{"compound": "Si(100)-(2×1):Cl with one Cl per dimer atom", "system": "etch step (*Si)2(*SiCl)Si• + CF4(g) → (*Si)2(*SiCl)SiF + CF3(g) (the dangling bond taking F from CF4), 1.18 nm² cell", "method": "RPBE//r2SCAN+rVV10", "remark": "not checked against measurements", "reactant adsorption energy (negative if bound) [eV]": 0.08, "reaction energy from separated reactants to separated products [eV]": -0.23, "energy of reaction from infinitely separated reactants to surface-bound products prior to desorption [eV]": -0.11, "energy required to desorb the volatile reaction product [eV]": -0.12}
{"compound": "SiO2(101) (α-cristobalite) with a surface hydroxyl density of 4.9 nm⁻² in the form of single silanols", "system": "etch step (*O)3SiF + HF(g) → (*O)2SiF2 + *OH (HF breaking the Si-O back bond, with a neighbouring group of the surface as the proton's relay), 1.63 nm² cell", "method": "RPBE//r2SCAN+rVV10", "remark": "not checked against measurements", "adsorption energy before reaction (negative if bound) [eV]": -0.36, "reaction energy from the separated reactants to the product [eV]": 0.57, "E_rxn at the lowest-energy site found, separated reactants → product [eV]": -0.07}